DFT results

amorphous In-Ga-Zn oxide (In:Ga:Zn = 4:2:3), Ga atom (bonded to 5 O; 3.76 Å from the defect) at interstitial H (charge -1; as H on metal; nearest metals In at 1.9 Å, In at 1.9 Å, Zn at 3.5 Å, Zn at 3.5 Å and In at 3.6 Å) | r2SCAN (remark: such values missed their lab check; a learned potential made the glass; usually not the lowest form at this charge; includes a lasting rearrangement of the glass) | ⁷¹Ga quadrupole coupling C_Q (eQV_zz/h): 13.8 MHz | EFG asymmetry parameter η: 0.77
bare TiN(100), reaction Ru(EtCp)2 → C14H17Ru* + H* (by C-H scission, on the surface's metal atoms; Ru(EtCp)2 = bis(ethylcyclopentadienyl)ruthenium) at a full inhibitor layer of butanethiol (bound by BuSH → C4H9S* + ½ H2; 5.6 per nm²), 1.78 nm² cell, gas at 10 Pa | transition-state theory on rev-vdW-DF2//r²SCAN+rVV10 (remark: not checked against measurements; from a constrained structure, not a true saddle; its electronic state is in doubt; the inhibitors move aside, over an unknown barrier; the reference layer relaxed to a lower form; with estimated vibrations) | activation energy of the reaction from the adsorbed state, from the local Arrhenius slope at 250 °C: 4.15 eV | common logarithm of the forward reaction rate coefficient (per second, from the adsorbed state) at 250 °C: -26.5
the aqueous cleavage of the Si-C bond of Si(CH3)3-CH3 (a cluster model of a low-k organosilicate) by F⁻, 3 further explicit waters, etchant at 1 mol/L, direct path with no adduct | r²SCAN-D4/SMD//B3LYP-D4 (remark: this method missed its lab check; the change with temperature is unreliable; B3LYP-D4 and ωB97M-V disagree, so the saddle may be misplaced) | common logarithm of the transition-state theory (TST) rate per bond per second in 1 molar etchant at 80 °C: -16.4
silicon-doped ZrO₂ in the polar Pca2_1 phase, Si on 6.25% of cation sites, clamped to the polar phase's (001) plane at +2% biaxial strain, in its own lowest orientation, one quasi-random Zr30Si2O64 cell | HSE06 on r²SCAN+rVV10 geometries (remark: not checked against measurements; the best-oriented polar phase is strongly distorted) | computed energy band gap (counting any defect levels): 5.50 eV
bare C54-TiSi2(001), F atom (bonded to Si; one of 2 alike) of intact adsorbed SiF4, coverage 0.64 per nm² | RPBE ΔSCF on r²SCAN+rVV10 geometries (remark: its lab check passed, but had no case like this; the thin slab distorts; the surface is metastable, as it has a lower form; a bond of the surface opens) | binding energy E_b of the fluorine 1s level with respect to the Fermi energy after calibration to one experimental line: 686.36 eV
gaseous IrF3(OH), name: trifluoro(hydroxo)iridium | ωB97X-D3(BJ) | maximum Hirshfeld spin population on a single F atom: 0.22 | Hirshfeld fragment spin population ρ_spin of the hydroxo ligand: 0.33
a-InGaZnO₄ obtained at a quenching rate of 270 K ps⁻¹, O atom (bonded to 1 In, 1 Ga and 1 Zn; 3.04 Å from the defect) at an O vacancy (charge 0; the missing O was bonded to 2 In and 1 Ga; nearest metals In at 1.7 Å, In at 1.8 Å, Ga at 2.4 Å, Ga at 3.5 Å and In at 3.7 Å) | r2SCAN (remark: such values missed their lab check; a learned potential made the glass; includes a lasting rearrangement of the glass) | electric quadrupole coupling constant C_Q of the O-17 nucleus: 4.44 MHz | EFG asymmetry parameter η: 0.46
gas-phase reaction GaH2(NEtMe) → GaH2(NHMe) + C2H4 | transition-state theory on r²SCAN-D4//PBE0-D3(BJ) (remark: not checked against measurements) | log10 of the first-order rate coefficient at the high-pressure limit, in s⁻¹, at 200 °C: -18.5 | log10 of the first-order rate coefficient at the high-pressure limit, in s⁻¹, at 300 °C: -12.9 | log10 of the first-order rate coefficient at the high-pressure limit, in s⁻¹, at 400 °C: -9.0
CuAl [No. 12], missing aluminum atom, the 4i Al site whose nearest neighbor is Cu at 2.50 Å, cell with β = 125° | PBEsol + dilute-defect thermodynamics (remark: not checked against measurements) | low-T effective defect formation energy, E_f^eff, for the on-stoichiometry crystal: 1.72 eV
the gas-phase dissociative ionization e⁻ + TiClBr → TiCl + Br⁺ + 2 e⁻ | PBE0-D3(BJ)//ωB97X-D3(BJ) (remark: not checked against measurements) | thermochemical onset at 0 K: 16.06 eV
Yb_Al at the 180° domain wall parallel to (101̄0) in hexagonal wurtzite AlN, the zigzag inversion boundary IDB*, charge 0, one defect per 93 Å² of wall, wall moving held flat | r²SCAN on r²SCAN+rVV10 geometries (remark: not checked against measurements) | energy barrier for the DW to step through the point defect, easy direction of motion: 3.239 eV | energy barrier for the domain wall to step through the defect in the harder direction: 3.350 eV | highest overall energy barrier for domain-wall motion past the defect in the easier direction: 3.319 eV | overall energy barrier for the domain wall to pass the defect, harder direction: 3.350 eV | E_b of the pristine domain wall (same wall area): 3.110 eV
gas-phase dissociation TiCl(NMe2)⁻ → Ti(NMe2)⁻ + Cl | ωB97M-V//ωB97X-D3(BJ) (remark: not checked against measurements; a ground state's spin is unsure) | E_diss at 0 K: 5.16 eV
methyl-terminated OSG (SiCOH) with Me/Si = 1.0 (Si₂₂C₂₂O₃₃H₆₆ cell), reaction Si-O + HCl → Si-Cl + H-O of one molecule with one Si-O bond, at one 1.64 Å bond picked for a low transition state, with the attacked Si bonded to O at 1.62, O at 1.64, O at 1.65 and C at 1.84 Å, and the leaving O to 2 Si at an angle of 127° to the bond | PBE0-D3(BJ) on r²SCAN+rVV10 geometries (remark: the glass is a bond-switching model) | computed band gap at Γ of the host cell before the molecule is added: 7.60 eV | computed E_g(Γ) of the cell in the reactant complex: 7.74 eV | computed band gap E_g at Γ for the transition structure: 7.67 eV | computed E_g (supercell, Γ, product state): 7.53 eV
reaction cymene* → cyclo[C(C(CH3)2)CHCHC(CH3)CHCH]* + H* on Ru(10-11), cymene: p-cymene | harmonic transition-state theory on rev-vdW-DF2 (remark: this method missed its lab check on barriers) | log10 k_f(200 °C) in s⁻¹: 12.6 | log10 k_f(300 °C) in s⁻¹: 12.6 | log10 k_f(400 °C) in s⁻¹: 12.6 | log10 of the reverse reaction rate per site in s⁻¹ at unit coverages and 300 °C: 7.0 | log10 of the reactive sticking coefficient at 300 °C: 0.0
dissociation of adsorbed CH₂OH into adsorbed CHOH and H on Mo(110) | optB88-vdW//rev-vdW-DF2 (remark: the same calculation in rev-vdW-DF2 missed its lab check) | activation energy (E_a) relative to the adsorbed reactant state: 0.66 eV
gas-phase dissociative electron attachment e⁻ + MoCl4(OtBu) → MoCl3(OtBu)⁻ + Cl | r²SCAN-D4//ωB97X-D3(BJ) (remark: not checked against measurements) | thermochemical onset at 0 K: 0.59 eV
Si₀.₅Ge₀.₅(100) with Si–OH and Ge–H on every dimer, alternating between the two sides of the row, etch step (*Ge)(*GeH)(*Si)Si(OH) + H2O(g) + H2O(g) → (*Ge)(*GeH)Si(OH)2 + *SiH + H2O(g) (H2O breaking the Si-Si back bond, with a second H2O as the proton's relay), at the Si that starts bonded to O at 1.66, Si at 2.36, Ge at 2.40 and Ge at 2.47 Å, whose 2.36 Å bond breaks, 1.22 nm² cell | HSE06-D3(BJ)//r²SCAN+rVV10 (remark: its k-points omit Γ, so the gap may be too wide; one random arrangement of the alloy) | computed thin-slab energy gap before the reaction step, taking surface states into account: 1.89 eV | energy of the highest occupied state of the initial slab, referenced to vacuum: -4.99 eV | pre-reaction lowest unoccupied energy level of the slab with respect to vacuum: -3.10 eV | computed electronic gap of the thin slab model at the TS geometry, counting surface states: 1.77 eV | computed E_g (thin slab with surface states, after the step, any gaseous product desorbed): 2.07 eV | highest occupied energy level of the slab relative to vacuum after the reaction step and removal of any gaseous product: -4.83 eV
α-cristobalite SiO₂(101) surface with 4.9 single silanols/nm², etch step (*O)3SiF + MeOH(g) → (*O)2SiF(OCH3) + *OH (MeOH breaking the Si-O back bond), 1.63 nm² cell | transition-state theory on HSE06-D3(BJ)//r²SCAN+rVV10 with a CCSD(T) cluster correction (remark: r2SCAN+rVV10 missed its lab check on barriers; a higher saddle may lie on the way) | common logarithm of the rate in s⁻¹ per empty site for crossing the barrier from the gas at 1 Torr and 250 °C: -8.3 | common logarithm of the rate in s⁻¹ per empty site for crossing the barrier from the gas at 1 Torr and 600 °C: -4.2 | log10 of the rate constant in s⁻¹ for reaction from the adsorbed state at 25 °C: -15.6 | log10 of the rate constant in s⁻¹ for reaction from the adsorbed state at 250 °C: -3.7 | log10 of the rate constant in s⁻¹ for reaction from the adsorbed state at 600 °C: 2.6
IrAl [No. 221], randomly distributed Al vacancies, 11.8 per 100 lattice sites, or 24% of the Al sites | LDA on PBEsol geometries | N(E_F): 0.50 states/(eV atom)
wurtzite GaN [P63mc], vacancy of Ga next to interstitial F, charge -1, spin 1/2, about C1 symmetry, nucleus: Ga with 4 N at 1.92 to 1.96 Å, 1.92 Å from the atom with the most spin | r²SCAN on HSE06 geometries | C_Q(⁶⁹Ga): 11.7 MHz | Voronoi atomic spin population ρ: -0.007 electrons
one Ag atom on free-standing monolayer 1H-TaS2 with one S vacancy in the upper face | RPBE on rev-vdW-DF2 geometries (remark: not checked against measurements; from below, a trap on the path costs more to leave) | penetration barrier from above, relative to the landing site: 3.68 eV | penetration barrier from below, relative to the landing site: 2.83 eV
Ta-doped InGaZnO₄ (R3m, 25% of Ga sites substituted, 3.1×10²¹ cm⁻³), crystal with Ga and Zn in separate layers, periodic array of neutral dopants, at the undoped r2SCAN lattice, no spin-orbit coupling | HSE06 on r²SCAN geometries (remark: not checked against measurements; dopant states pin the Fermi level, so the carrier count is an estimate) | penetration of the Fermi level into the conduction band: 2.306 eV
amorphous HfO₂ surface at a coverage of 6.7 OH per nm², surface Hf atom (bonded to 6 O, and to N of the adsorbate; 1.4 Å below the adsorbate-free surface's top heavy atom) beside intact adsorbed ZrCp(NMe2)3, coverage 0.84 per nm² | r²SCAN on r²SCAN+rVV10 geometries (remark: one small patch, and a learned potential made the glass; a bond of the surface opens) | Bader charge on Hf in the ground state: 2.66 e | Bader charge of Hf with the core hole (hole charge included): 2.78 e
a-InGaZnO (In:Ga:Zn = 1:1:4), Ga atom (bonded to 4 O at 1.79 to 1.90 Å), defect-free, quenched sample 4 | r²SCAN with semicore states (remark: such values missed their lab check; a learned potential made the glass; the sign means little, as η is near 1) | ⁷¹Ga quadrupole coupling C_Q (eQV_zz/h): 15.5 MHz